We ran HSE06 on the (11-20) face of InGa4Bi (space group P6/mmm) (4.7 Å film) (remark: doubtful) and found that its work function is 4.33 eV.

When undoped RuGa2 (Fddd) is measured, the band gap is 0.42 eV (thermal gap). When Co substituting for Ru in RuGa2 (space group Fddd) (1 in 16) is calculated with revPBE0 (remark: doubtful: the k-mesh, or the interpolation on it, may be too coarse), the calculated widest gap near the Fermi level is 0.770 eV and the calculated gap between filled and empty levels is 0.770 eV.

We ran HSE06 on the (110) face of RbBaHgBi (space group F-43m) (11.9 Å film) and found that its ionization energy is 2.97 eV.

When the (001) surface of RbInPo (space group Cmcm) (8.3 Å film) is calculated with r2SCAN, the mean distance to the nearest neighbour is 3.293 Å, the distance between the film's outermost nuclei is 5.766 Å and the shortest distance between two atoms is 3.039 Å.

When the (110) face of Zr2MoAu (space group P4/mmm) (9.6 Å film) is calculated with r2SCAN, the surface energy is 1.84 J/m2.

We ran r2SCAN on neutral zirconium on the hafnium site in Hf2ZrPd9 (space group P4/mmm) (24-atom cell) and found that its mean outward shift of the defect site's first shell of neighbours is 0.005 Å and its largest shift of a host atom is 0.008 Å.

We ran WC on Sn substituting for Mg (next to 1 Mg, 3 Ru and 12 Zn) in Mg3RuZn8 (space group P3m1) (1 in 9) and found that its density of states within about 0.4 eV of the Fermi level is 0.257 states/eV per atom.

When the (11-20) face of InAlAs2 (space group P3m1) (8.3 Å film) is calculated with HLE16, the electron affinity is 4.58 eV.

When MgZr3N (space group Pm-3m) is calculated with LDA, the density of states within about 0.4 eV of the Fermi level is 0.577 states/eV per atom.

When the (11-20) surface of LaRuCo2 (space group R3m) (6.2 Å film) is calculated with r2SCAN, the work function is 3.54 eV.

When scandium at the hafnium position (site 2 of 2) in Hf3Ta4C7 (space group P-1) (1 in 6) is calculated with r2SCAN, the lattice constant a is 3.199 Å, the lattice constant b is 5.558 Å, the lattice constant c is 9.596 Å, the mean distance from the doped site to its 6 nearest neighbours is 2.309 Å and the change in volume per atom is -0.114 %.

We ran AM05 on a neutral aluminum-site vacancy (site 4 of 6) in RuCoCu2Al6 (space group P3m1) (40-atom cell, from the pure elements) (remark: doubtful: it includes the strain energy of another functional's geometry) and found that its defect formation energy is 3.14 eV.

We ran PET-OMAD-S (machine-learned potential) on Sn substituting for Bi in Na2Li2CaBi2 (space group R-3m) (1 in 8) and found that its substitution energy is 1.01 eV.

We ran MACE-MPA-0 (machine-learned potential) on Ti3Ru3Ir2PtSn3 (space group Imm2) and found that its bulk modulus is 217 GPa.

We ran PBEsol on neutral cobalt on the yttrium site (17-fold site) in Y3Co2Al9 (space group C2/m) (28-atom cell, from the pure elements) (remark: doubtful: it relaxed to a cell whose proportions differ from the given one's by over 8%) and found that its defect formation energy is 2.80 eV.

We ran BEEF-vdW on neutral silver on the molybdenum site (site 3 of 3) in Mo5Ag (space group C2/m) (36-atom cell, Ag-rich) (remark: doubtful: it includes the strain energy of another functional's geometry) and found that its defect formation energy is 1.41 eV.

When bismuth at the selenium position (site 1 of 2) in Cu3PSSe3 (space group Cm) (1 in 12) is calculated with r2SCAN, the substitution energy is 1.58 eV.

When the (10-11) face of Au2AgSn4 (space group R-3m) (7.8 Å film) is calculated with r2SCAN, the mean distance to the nearest neighbour is 2.793 Å, the distance between the film's outermost nuclei is 6.445 Å and the shortest distance between two atoms is 2.702 Å.

When TmVO4 (thulium orthovanadate) (space group I4_1/a) is calculated with r2SCAN, the net moment is 0.33 μB/atom.

When SrBiO3 (space group R-3) is calculated with PBEsol+D3, the shear modulus (Hill average) is 39.10 GPa, the Young's modulus (Hill average) is 103.8 GPa, the elastic constant C11 is 198.5 GPa, the elastic constant C12 is 99.08 GPa, the elastic constant C13 is 62.62 GPa and the elastic constant C33 is 110.7 GPa.

When NbMo3WAl (space group Cm) is calculated with r2SCAN, the mean distance from Mo to its 8 nearest neighbours is 2.726 Å and the mean distance from Nb to its 8 nearest neighbours is 2.786 Å.

We ran r2SCAN on lead at the thallium position in TlTe (thallium monotelluride) (space group C2/c) (1 in 16) and found that its lattice constant a is 14.59 Å, its lattice constant b is 13.21 Å, its lattice constant c is 6.195 Å, its mean distance from the doped site to its 10 nearest neighbours is 3.551 Å and its change in volume per atom is 0.492 %.

When S substituting for Si in BaSi2 (space group P4332) (1 in 32) is calculated with PBEsol, the lattice constant a is 6.678 Å, the mean distance from the doped site to its 3 nearest neighbours is 2.745 Å and the change in volume per atom is 0.852 %.

When neutral carbon on the phosphorus site in Sr2Lu2CP2 (space group P-6m2) (under -0.75% of biaxial strain in the (0001) plane (on the ordered crystal's own axes), 28-atom cell) is calculated with r2SCAN+rVV10, the density of states within about 0.4 eV of the Fermi level is 0.422 states/eV per atom.

When RhCoZnSn (space group F-43m) is calculated with HSE06, the density of states within about 0.2 eV of the Fermi level is 0.316 states/eV per atom, the spin polarisation near the Fermi level is -7.40 % and the largest spin moment on one atom is 1.715 μB.

When Mo2WPt6Cu3 (space group Cmmm) is calculated with EAM (force field), the volume is 14.5 Å³/atom.

When La4Se3S (space group Pm-3m) is calculated with LDA (remark: doubtful: it includes the strain energy of another functional's geometry), the energy of mixing from LaS and LaSe in the Fm-3m structure is 14.52 meV/atom.

When the (010) surface of TiFeSi (space group Pnma) (7.7 Å film) is calculated with PBEsol+SOC, the net moment is 0.17 μB/atom.

When CdPbAsSb (space group Cm) is calculated with PET-OMat-S (machine-learned potential), the shear modulus (Hill average) is 10.73 GPa, the Young's modulus (Hill average) is 29.10 GPa, the Poisson's ratio (Hill average) is 0.356, the longitudinal speed of sound in a polycrystal is 2.767 km/s, the transverse speed of sound in a polycrystal is 1.310 km/s and the elastic Debye temperature is 135.1 K.

We ran r2SCAN+D3(BJ) on a neutral hafnium-site vacancy (5-fold site) in HfSnS3Te (space group Cm) (24-atom cell, from the pure elements) and found that its defect formation energy is 6.67 eV.

When a neutral vanadium-site vacancy in VO (vanadium(II) oxide) (space group P4/nmm) (32-atom cell) is calculated with r2SCAN+D3(BJ)-ATM (remark: doubtful), the spin polarisation near the Fermi level is 79.82 %, the net spin moment of the cell is 11 μB and the largest spin moment on one atom is 2.005 μB.

When CoNiInSb (space group P2_1) is calculated with r2SCAN+SOC, the density of states within about 0.2 eV of the Fermi level is 0.557 states/eV per atom.